Q: What does r2SCAN give for trigonal Ba12SrCa3Ru8O36 [#164]?
A: The Weiss temperature θ_W is -354 K.

Q: What does r2SCAN give for hexagonal V3WS6 [#182]?
A: The Weiss temperature θ_W is -321 K.